First-principles data

amorphous In-Zn-O with In:Zn = 1:1, H atom (neighbours Zn at 1.61 Å (which has 3 O), Zn at 1.66 Å (2 O); nearest O at 2.77 and 2.81 Å) at an O vacancy holding one H (charge 0; as H on metal; the missing O was bonded to 1 In and 2 Zn; nearest metals Zn at 1.8 Å, Zn at 1.9 Å, In at 2.7 Å, Zn at 3.2 Å and Zn at 3.7 Å)
functional: DFT-r2SCAN
remark: not checked against measurements; a learned potential made the glass; this form is never the stable one in HSE06
isotropic part of the ¹H hyperfine tensor: 31.2 MHz
principal hyperfine parameter A_ii of ¹H (smallest in magnitude): 29.3 MHz
second-strongest principal hyperfine coupling to the hydrogen-1 nucleus: 29.8 MHz
¹H HFCC (largest-magnitude principal component): 34.4 MHz

GeSe glass, reaction Ge-Ge + H2O → Ge-OH + H-Ge of one molecule with one Ge-Ge bond, for one 2.56 Å bond taken as typical, between an attacked Ge with 1 Se and 2 Ge nearest neighbours and a leaving Ge with 1 Se and 3 Ge at 98°, 128° and 132° to the bond
functional: PBE0-D3(BJ) on r2SCAN+rVV10 geometries
remark: barely checked against measurements; a learned potential made the glass; probably about 0.2 eV too low, to judge by coupled cluster on molecules; the attacked bond doesn't fully break; includes a lasting rearrangement of the glass
transition-state energy relative to the gas-phase molecule and pristine glass: 1.85 eV

Cu [Fm-3m], ordered alloy with Ca on 1 of 16 Cu sites, neutral Cu15Ca cell of symmetry Im-3m, in tension along [110], other stresses relaxed
functional: DFT-PBEsol
remark: not checked against measurements; earlier instabilities weren't tested
ideal tensile strength (first maximum of the true stress): 3.41 GPa
engineering tensile strain at peak stress: 6.2 %
relative change in ideal tensile strength (ITS) compared with the undoped material: -39.9 %

the reaction CH2CN* → CH2* + CN* on Hf/N-terminated HfN(100)
functional: harmonic transition-state theory on optB88-vdW//rev-vdW-DF2
remark: the same calculation in rev-vdW-DF2 missed its lab check on barriers
log10 of the rate constant of the forward reaction in s⁻¹ at 200 °C: -2.6
log10 of the rate constant of the forward reaction in s⁻¹ at 300 °C: 0.1
log10 of the rate constant of the forward reaction in s⁻¹ at 400 °C: 2.0
base-10 logarithm of the per-site reverse rate constant in s⁻¹ at 300 °C and unit coverages: 4.8

the gas-phase dissociation Mn(OH)(acac) → Mn(acac) + OH, acac: acetylacetonato
functional: r2SCAN-D4//ωB97X-D3(BJ)
remark: not checked against measurements
BDE at 0 K: 4.23 eV

gaseous SiF3(hmds), name: (bis(trimethylsilyl)amino)trifluorosilane
functional: B2GP-PLYP-D3(BJ)//ωB97X-D3(BJ)
remark: not checked against measurements
vertical IP: 9.63 eV
adiabatic IE: 9.05 eV

SF6 on hydroxylated monoclinic HfO2(001) with 7.6 bridging OH per nm², not dissociated, surface concentration 0.95E14 cm-2
functional: RPBE-D3//r2SCAN+rVV10
remark: not checked against measurements
ΔE_ads (negative means binding): -0.24 eV

adsorbate-free Co(0001), band of the Co-S stretch of S bonded to C and three Co (mixed with the skeletal bend at S bonded to C and three Co; skeletal bend at Co bonded to 9 Co and S; the higher in wavenumber of 2 such; one mode per cell) at the reacting site after the step EtSH → SEt* + H* (EtSH dissociates at a bond to H), cell area 0.8 nm²
functional: r2SCAN+rVV10
remark: such values missed their lab check in r2SCAN+rVV10; the product may have lower forms
harmonic normal-mode frequency: 379 cm^-1
harmonic band position after H → D exchange: 355 cm^-1

an N vacancy near the interface of Al2O3 on Al0.25Ga0.75N(0001), 0.9 Å into the Al0.25Ga0.75N from interface 2, the N face, (000-1), of Al0.25Ga0.75N against Al2O3, at a site bonded to 1 Al + 3 Ga
functional: DFT-r2SCAN
remark: one site in one model; the same calculation in HSE06 missed its lab check
spacing of the (q/q−1) and (q+1/q) charge transition levels, U_eff = ε(q/q−1) − ε(q+1/q), at q = +1: 2.55 eV
spacing of the (q/q−1) and (q+1/q) charge transition levels, U_eff = ε(q/q−1) − ε(q+1/q), at q = 0: 0.45 eV

bare GaAs(110), C atom (bonded to 3 H and N; one of 10 alike) of intact adsorbed Ta(NMe2)5, coverage 0.74 per nm²
functional: r2SCAN ΔSCF on r2SCAN+rVV10 geometries
remark: not checked against measurements
core-level C 1s binding-energy shift relative to C bonded to 3 H and N in gaseous Ta(NMe2)5: -0.29 eV
initial-state part of the C 1s shift (relative to C bonded to 3 H and N in gaseous Ta(NMe2)5): 1.00 eV
final-state (screening) part of the C 1s shift (relative to C bonded to 3 H and N in gaseous Ta(NMe2)5): -1.29 eV

amorphous Ga-Zn-O with Ga:Zn = 1:1, O atom (bonded to 2 Ga and 1 Zn; 3.36 Å from the defect) at an O vacancy (charge 0; the missing O was bonded to 4 Zn; nearest metals Zn at 1.8 Å, Zn at 1.8 Å, Zn at 1.9 Å, Zn at 3.0 Å and Ga at 3.3 Å)
functional: LAK on r2SCAN geometries
remark: such values missed their lab check; a learned potential made the glass
nuclear quadrupole coupling constant C_Q of ¹⁷O: 4.20 MHz

hydrogenated a-SiC containing 42 atom % H (Si40C44H60 supercell), reaction Si-H + HBr → Si-Br + H2 of one molecule with one Si-H bond, at one 1.48 Å bond picked as typical, with the attacked Si bonded to 1 H and 3 C, and the leaving H to 1 Si, at the transition state
functional: r2SCAN+rVV10
remark: the glass is a bond-switching model
partial charge of the attacked silicon from Bader analysis: 2.68 e
Bader charge on the leaving H atom: -0.25 e
net Bader charge on the reacting molecule's Br: -0.57 e
QTAIM charge of the transferred H atom: 0.10 e

individual Cr atom on the (0001) surface of Hf
functional: RPBE
remark: the same calculation in r2SCAN+rVV10 missed its lab check on barriers; the search for paths was incomplete; the slab's magnetism may be an artefact
adatom migration barrier for hopping in the most favorable direction: 0.058 eV

inverse spinel zinc orthostannate [#91], rhenium-on-zinc substitution, Wyckoff 4a site, 6-fold coordinated by O, mean neighbour distance 2.13 Å
functional: DD-RSH-CAM
ZPL position for electron capture by a center of charge +3: 2.92 eV
Franck–Condon relaxation energy on electron trapping by the +3 charge state: 1.17 eV
average phonon energy ⟨ħω⟩ for electron trapping at a defect of charge +3: 76 meV
lower-bound estimate of the Huang–Rhys parameter S for electron trapping in charge state +3: 15.4
classical electron capture barrier ΔE_b (initial charge +3): 0.66 eV
free-to-bound emission peak (radiative electron capture, initial q = +3): 1.75 eV

a-In–Ga–Zn–O with cation ratio In:Ga:Zn = 5:1:3, O atom (bonded to 3 In and 1 Zn; 3.72 Å from the defect) at interstitial H (charge -1; as a hydroxyl; nearest metals Zn at 2.4 Å, Zn at 2.5 Å, In at 2.7 Å, In at 3.0 Å and Zn at 3.1 Å)
functional: DFT-r2SCAN
remark: such values missed their lab check; a learned potential made the glass; it may ionize in a larger cell; metals trap two of the electrons, and in HSE06 such forms are almost never as stable as charge +1
nuclear quadrupole coupling constant C_Q of ¹⁷O: 1.64 MHz
quadrupolar asymmetry parameter η_Q: 0.31

a-In–Ga–Zn–O with cation ratio In:Ga:Zn = 5:1:6, random atom, no defects introduced
functional: LAK ΔSCF on r2SCAN geometries
remark: not checked against measurements; a learned potential made the glass
mean In 3d binding energy of 14 sites minus that of all In atoms in the defect-free film: -0.06 eV
XPS binding-energy shift of In 3d from the indium average in the defect-free film (lowest value among 14 sites): -0.42 eV
In 3d BE shift vs. the defect-free film's In mean (highest of 14 sites): 0.16 eV
1-standard-deviation spread of the In 3d XPS chemical shift over 14 sites: 0.18 eV
In 3d XPS binding-energy shift from the element's average in the defect-free film (mean over the 6 sites 5-fold coordinated by O): -0.05 eV
In 3d XPS binding-energy shift from the element's average in the defect-free film (mean over the 8 sites 6-fold coordinated by O): -0.07 eV

polar Pca2_1 Hf0.5Zr0.5O2(001) slab between the V faces of two VN(111) electrodes shorted together, single-domain ordered-alloy slab with 8 cation planes, rock-salt-structured VN strained to match it, abrupt contacts, P = 0 for cubic fluorite
functional: PBEsol on r2SCAN+rVV10 geometries
remark: the same calculation in r2SCAN+rVV10 missed its lab check; includes any change in the interface's bonding
ferroelectric modulation of the electron barrier height (polarisation away from minus towards the electrode): -0.46 eV

a-In–Ga–Zn–O with cation ratio In:Ga:Zn = 2:1:3, Zn atom (bonded to 4 O; 2.55 Å from the defect) (the lower in coupling of 2 such) at interstitial H (charge -1; as a hydroxyl; nearest metals Zn at 2.6 Å, Zn at 2.6 Å, In at 2.6 Å, In at 2.8 Å and In at 2.8 Å)
functional: DFT-r2SCAN
remark: such values missed their lab check; a learned potential made the glass; it may ionize in a larger cell; metals trap two of the electrons, and in HSE06 such forms are almost never as stable as charge +1; includes a lasting rearrangement of the glass; the sign means little, as η is near 1
C_Q (e²qQ/h) of ⁶⁷Zn: -13.7 MHz
quadrupolar asymmetry parameter η_Q: 0.92

diffusion of the interstitial N along the coincidence interface of Al3Sc(111) with N-terminated wurtzite AlN(000-1), matched at 4:13 surface cells, rotated by 13.9°, AlN strained by 3.2% and 3.2%
functional: RPBE
remark: the same calculation in r2SCAN missed its lab check; an idealized interface
segregation energy of the defect from the Al3Sc lattice interior (negative = trapped at the boundary): -1.41 eV

monoclinic ZrO2 [P21/c], Ti on Zr's site next to a vacancy of O, charge 0, spin 1, on the O site with 3 Zr at a mean 2.09 Å, about C1 symmetry, nucleus: Zr with 6 O at 2.03 to 2.26 Å, 3.39 Å from the atom with the most spin
functional: DFT-HSE06
remark: hardly checked against measurements for such a metal; the isotropic part is numerically unsure by about 3 MHz; the isotropic part lacks core polarization
⁹¹Zr hyperfine interaction tensor eigenvalue closest to zero: -3.44 MHz
A(⁹¹Zr) principal value (middle in magnitude): -6.63 MHz
zirconium-91 principal hyperfine coupling (largest in magnitude): -19.7 MHz

otherwise H-covered Si(110), gain peak (mostly the antisymmetric deformation of CH3 bonded to Si) in the infrared difference spectrum (after less before, reacting groups only, field normal to the surface, 20 cm-1 line width) of the step Ga(CH3)3(g) → Ga(CH3)2* + CH3* (at two bonded surface atoms (bare Si and bare Si)), 1.3 nm² cell
functional: r2SCAN+rVV10
remark: not checked against measurements; the product may have lower forms
IR intensity gain per cell, expressed as a single line of equal peak height: 2.5 km/mol

Pt substituted at the Ti position in non-crystalline TiSi, averaged over sites
functional: DFT-r2SCAN
remark: not checked against measurements; a learned potential made the glass; some hops differ from the host atom's; sites were chosen for an easy hop of the host's atom
attractive interaction energy with a neighbouring Ti vacancy (negative if repulsive): 0.09 eV
Q − Q_self for the vacancy hop, with Ti as the self-diffusing atom (barrier difference less binding): -0.36 eV

cubic tantalum [#229], H_i at the 71° mixed 1/2⟨111⟩ dislocation, 1/2⟨111⟩(110) slip system, dislocation line along ⟨111⟩, one defect every 8.5 Å along the dislocation
functional: DFT-PBEsol
d_NN(H) at the dislocation core: 1.97 angstrom
Löwdin charge on H at the dislocation core: -0.12 e
core-centre distance of the minimum-energy site: 2.3 angstrom
percentage excess in Voronoi volume at its preferred site in the pristine core: 5.6 %

densified non-crystalline SiO2, reaction Si-O + H2 → Si-H + H-O of one molecule with one Si-O bond, site selected as typical, Si–O distance 1.61 Å, first shell of 4 O for the attacked Si and 2 Si for the leaving O, Si–O–Si = 142°
functional: rev-vdW-DF2 on r2SCAN+rVV10 geometries
remark: not checked against measurements; the glass is a bond-switching model
reactant complex energy with respect to the isolated molecule and the empty glass: 0.08 eV

solid C16H41N3Si3 (SMILES CC(C)N=C(N(C(C)C)[Si](C)(C)C)N([Si](C)(C)C)[Si](C)(C)C), molecular crystal, space group P-1, 2 formula units per primitive cell
functional: r2SCAN-D4//rev-vdW-DF2
remark: the same calculation in rev-vdW-DF2 missed its lab check on differences between like compounds; melting and decomposition are ignored
log10 of the vapor pressure in Pa at 25 °C: -0.4
log10 of the vapor pressure in Pa at 100 °C: 3.0
log10 of the vapor pressure in Pa at 150 °C: 4.5
log10 of the vapor pressure in Pa at 200 °C: 5.8
sublimation temperature at 1 Torr vapor pressure: 351 K

Nb4N3 [I4/mmm], Sn migration by the vacancy mechanism, on Nb's site, paired with a vacancy of Nb, rich limits set by the pure elements or spontaneous vacancies, ignoring other compounds
functional: optB86b-vdW on r2SCAN geometries
remark: the same calculation in r2SCAN missed its lab check; diffusion in real samples may be far faster
activation energy of diffusion with equilibrium vacancies, Nb-rich: 4.93 eV
activation energy of diffusion with equilibrium vacancies, N-rich: 2.92 eV

single B atom inserted into amorphous Ti35Si22N43, in one cell, at the highest saddle of the easiest endless path, with nearby atoms N 1.90, Si 1.96, Ti 2.03, Si 2.09, Ti 2.16, Ti 2.24 Å away
functional: DFT-r2SCAN
remark: a learned potential made the glass
imaginary vibrational frequency of B in the fixed host, lowest of three modes: 27 cm^-1
B vibrational frequency (host atoms fixed, middle of three modes): 546 cm^-1
ν_max of the three B modes (host fixed): 820 cm^-1

amorphous In-Ga-O with In:Ga = 1:5, Ga atom (bonded to 4 O at 1.83 to 1.97 Å), defect-free quenched configuration #7
functional: r2SCAN with semicore states
remark: such values missed their lab check; a learned potential made the glass; the sign means little, as η is near 1
⁷¹Ga quadrupolar coupling constant C_Q: 14.2 MHz

bixbyite indium oxide [#206], vacancy-zirconium pair (V_In–Zr_In), charge -1, spin 1/2, on the In site with 6 O at a mean 2.18 Å and the In site with 6 O at a mean 2.19 Å, about C1 symmetry, nucleus: In with 6 O at 2.06 to 2.30 Å, 2.3 Å from the atom with the most spin
functional: r2SCAN on HSE06 geometries
remark: this charge is never the stable one; the isotropic part lacks core polarization
¹¹⁵In isotropic hyperfine constant: -162 MHz
anisotropic ¹¹⁵In hyperfine interaction constant b (A∥ = a + 2b): -2.43 MHz

Br in place of one Si atom in the top plane of the Si-terminated C49-TiSi2(021) surface, axes a < c < b, Br relaxes off the site
functional: rev-vdW-DF2
remark: this method missed its lab check on pure metals; the real surface would probably be partly covered by its own adatoms
formation energy of substitutional Br on the Si site relative to HBr(g) − 1/2 H2(g) and Si(s): -1.66 eV
seg. energy (ref. like site at depth 5.4 Å, negative favors this site): -4.40 eV

Ge(111):H with one H on every top-layer Ge atom, plus 1.6 adsorbed H per nm², removal of one surface atom as GeH4(g), 1.25 nm² surface cell
functional: rev-vdW-DF2//r2SCAN+rVV10
remark: not checked against measurements; a rebuilt layer, which a real surface needn't reach; an upper bound
E_removal (easiest site found, any ligands from the surface): 1.87 eV

H2O attack on the Si–Si bond of the silicon model cluster SiH3–SiH3 in aqueous solution, alternative direct route with no adduct rather than the lowest route found, in neat water with 4 additional explicit waters
functional: ωB97M-V/SMD//B3LYP-D4
remark: this method missed its lab check
largest free energy barrier at 25 °C measured from the reactants or any preceding minimum: 131.6 kJ/mol